| formula | symmetry | case | functional | result |
|---|---|---|---|---|
| MgAgInSe3 | Cm | - | PET-OMat-S+D3(BJ) (machine-learned potential) | bulk modulus 50 GPa |
| Ta3Nb5P8 | Cm | - | rMS-RPBEl | density of states within about 0.4 eV of the Fermi level 0.206 states/eV per atom |
| Au4AgCu2 | Pbam | V_Au (q = 0) (11-fold site), 28-atom cell, μi = μi(pure element) | DFT-r2SCAN | defect formation energy 1.02 eV |
| Cu6InO8 | I4/mmm | - | SCAN+rVV10 | density of states within about 0.4 eV of the Fermi level 0.432 states/eV per atom |